First-principles data

| formula | space group | functional | calculated band gap [eV] |
|---|---|---|---|
| monoclinic Y₄Al₂O₉ | P2₁/c | HSE06 | 6.04 |